{"formula": "tetragonal SmIr2Ge2", "sg": "#139", "xc": "DFT (PBEsol)", "mass density [g cm⁻³]": 12.68, "avg. NN distance rNN [Å]": 2.600, "unit-cell parameter a [Å]": 4.132, "unit-cell parameter c [Å]": 10.44, "mean bond length between the Ge site and its 5 nearest neighbours [Å]": 2.477}
{"formula": "monoclinic Li2HgSiSe3Te", "sg": "#8", "xc": "DFT (r2SCAN)", "mass density [g cm⁻³]": 4.933, "avg. NN distance rNN [Å]": 2.425, "unit-cell parameter a [Å]": 8.403, "b lattice parameter [Å]": 8.262, "unit-cell parameter c [Å]": 7.168, "conventional unit cell angle β [°]": 124.8}
{"formula": "rhombohedral BeCdZn2Se4", "sg": "#160", "xc": "DFT (r2SCAN)", "mass density [g cm⁻³]": 5.181, "avg. NN distance rNN [Å]": 2.395, "unit-cell parameter a [Å]": 3.985, "unit-cell parameter c [Å]": 39.71, "mean bond length between the Se site and its 4 nearest neighbours [Å]": 2.460}
{"formula": "HfScCu", "sg": "P4/mmm", "xc": "DFT (r2SCAN)", "mass density [g cm⁻³]": 8.400, "avg. NN distance rNN [Å]": 2.817, "unit-cell parameter a [Å]": 3.165, "unit-cell parameter c [Å]": 11.32, "mean bond length between the Sc site and its 13 nearest neighbours [Å]": 3.081}
{"formula": "orthorhombic Ta3Mo", "sg": "#63", "xc": "DFT (r2SCAN)", "mass density [g cm⁻³]": 15.28, "avg. NN distance rNN [Å]": 2.800, "unit-cell parameter a [Å]": 6.545, "b lattice parameter [Å]": 9.200, "unit-cell parameter c [Å]": 4.612, "first-shell ⟨d⟩ at the Ta site [Å]": 2.913}
{"formula": "monoclinic Ca3YSc2Pt6", "sg": "#5", "xc": "DFT (r2SCAN)", "mass density [g cm⁻³]": 9.654, "avg. NN distance rNN [Å]": 2.815, "unit-cell parameter a [Å]": 9.472, "b lattice parameter [Å]": 10.44, "unit-cell parameter c [Å]": 5.727, "conventional unit cell angle β [°]": 116.8}
{"formula": "rhombohedral VNbMoP3", "sg": "#146", "xc": "DFT (r2SCAN)", "mass density [g cm⁻³]": 6.301, "avg. NN distance rNN [Å]": 2.445, "unit-cell parameter a [Å]": 5.618, "unit-cell parameter c [Å]": 9.623, "mean bond length between the V site and its 6 nearest neighbours [Å]": 2.448}
{"formula": "monoclinic Sr2TlGa3P4", "sg": "#8", "xc": "DFT (r2SCAN)", "mass density [g cm⁻³]": 5.003, "avg. NN distance rNN [Å]": 2.572, "unit-cell parameter a [Å]": 17.34, "b lattice parameter [Å]": 3.982, "unit-cell parameter c [Å]": 6.912, "conventional unit cell angle β [°]": 97.74}